Compound & System & Functional & Remark & Result \\
\hline
gaseous PtHCl2I(CO) & - & ωB97X-D3(BJ) & a species has a lower, rearranged form & electric dipole magnitude 2.98 D \\
gaseous Ga(NH2NH)(C2H5)2 & - & ωB97X-D3(BJ) & - & electric dipole magnitude 1.33 D \\
two-atom system of uncharged Cl and Kr in free space & lowest-energy state found, μ > 0 for Kr(δ+) polarity & scalar-relativistic r2SCAN & - & dipole at 0.2 Å internuclear separation -1.33 D; dipole at 0.25 Å internuclear separation -1.38 D; dipole at 0.3 Å internuclear separation -2.53 D; dipole at 0.35 Å internuclear separation -2.74 D; dipole at 0.4 Å internuclear separation -1.15 D; dipole at 0.45 Å internuclear separation -1.57 D \\
two-atom system of uncharged K and Tl in free space & lowest-energy state found, μ > 0 for Tl(δ+) polarity & scalar-relativistic r2SCAN & - & dipole at 0.7 Å internuclear separation -2.69 D; dipole at 0.8 Å internuclear separation -2.12 D; dipole at 0.9 Å internuclear separation -2.38 D; dipole at 1 Å internuclear separation -3.14 D; dipole at 1.1 Å internuclear separation -4.10 D; dipole at 1.2 Å internuclear separation -5.01 D \\
two-atom system of uncharged Cd and Sb in free space & lowest-energy state found, μ > 0 for Sb(δ+) polarity & scalar-relativistic r2SCAN & - & dipole at 1.4 Å internuclear separation -0.57 D; dipole at 1.5 Å internuclear separation -0.98 D; dipole at 1.6 Å internuclear separation -1.34 D; dipole at 1.8 Å internuclear separation -1.98 D; dipole at 2 Å internuclear separation -2.50 D; dipole at 2.2 Å internuclear separation -2.93 D \\
gaseous SiCl3 & - & ωB97X-D3(BJ) & - & electric dipole magnitude 0.59 D \\
gaseous Pb(C6H12NS2)2 (C6H12NS2 has SMILES CCN(C(=S)[S-])C(C)C) & from the crystal with space group C2/c, 2 formula units per primitive cell & rev-vdW-DF2 & - & magnitude of the molecular dipole 3.28 D; average Pb–S bond length 2.781 angstrom \\
gaseous La(OH)3 & - & PBE0-D3(BJ) & - & dipole moment of the molecule, μ 1.57 D; HOMO energy level -7.85 eV; computed HOMO–LUMO gap 6.74 eV; E$_{ZPVE}$ 93.9 kJ/mol; standard entropy S° at 298 K 359 J/(mol K); harmonic frequency of the mode with the highest IR intensity 518 cm-1 \\
gaseous Al(N(CH3)2)2(Me-amd) & Me-amd: N,N'-dimethylacetamidinate & PBE0-D3(BJ) & - & static dipole moment 4.31 D; HOMO energy level -5.25 eV; computed HOMO-LUMO gap 4.81 eV; zero-point energy, E$_{ZPE}$ 777.3 kJ/mol; standard entropy S° at 298 K 581 J/(mol K) \\
gaseous Ca(guan)2 & guan: N,N'-diisopropyl-2-dimethylamidoguanidinato & PBE0-D3(BJ) & - & dipole moment of the molecule, μ 0.13 D; HOMO energy level -5.40 eV; computed HOMO–LUMO gap 5.09 eV; E$_{ZPVE}$ 1517.7 kJ/mol; standard entropy S° at 298 K 834 J/(mol K); harmonic frequency of the mode with the highest IR intensity 1530 cm-1 \\
gaseous CCl3O & name: trichloromethoxy radical & ωB97M-V without VV10//ωB97X-D3(BJ) & - & permanent dipole moment (PDM) 0.79 D \\
gaseous GaCl2I & - & PBE0-D3(BJ) & - & dipole moment of the molecule, μ 1.01 D; HOMO energy level -8.31 eV; computed HOMO–LUMO gap 5.99 eV; E$_{ZPVE}$ 8.6 kJ/mol; standard entropy S° at 298 K 352 J/(mol K); harmonic frequency of the mode with the highest IR intensity 455 cm-1 \\